Calculated properties

Task: estimate the r2SCAN + Landauer transport result for Ag at the symmetric Σ11 (113)[1-10] tilt GB in face-centered cubic Ir (taking the place of iridium atoms, 8.16 solute atoms per square nanometre) (remark: this method missed its lab check on pure metals' clean boundaries; may not be converged).
Answer: specific resistance added to the clean boundary's 0.528 fΩ m², specific resistance 0.812 fΩ m², mean electron reflection probability 62.3 % and Landauer conductance per area 0.7667 ×10¹⁵ S/m²